Simulation summary

compound  space group  case  functional  remark  dissolution energy neglecting zero-point vibrations [eV]  solution energy with zero-point vibrational energy (ZPVE) evaluated at the r2SCAN level [eV]
Au  No. 225  N–vacancy complex, N coordinated by 3 Au, vacancy formation energy included, N referenced to gas-phase N2  PBEsol on rescaled r²SCAN geometries  not checked against measurements  4.01  4.01